Computed values

1. crystal of GaN with beryllium doping of 10^15.8 per cm³, thermally annealed at 860 °C following 860 °C growth at anion share 1 under hydrogen at 10^0 bar: r2SCAN (remark: hydrogen from H2 or its compound with the anion, whichever gives it the lower chemical potential) 300 K Fermi level 0.259 eV, acceptor depth 0.218 eV